When Sn₂MnBa (space group I4/mmm) is calculated with GGA-PBEsol, the density of states within about 0.2 eV of the Fermi level is 0.827 states/eV per atom and the largest spin moment on one atom is 3.354 μB.
When Zn₂AuPd₄Ti (space group R-3m) is calculated with PET-MAD-S 1.6 (machine-learned potential), the elastic constant C11 is 205.5 GPa, the elastic constant C12 is 128.5 GPa, the elastic constant C13 is 95.63 GPa, the elastic constant C33 is 202.2 GPa and the elastic constant C44 is 19.85 GPa.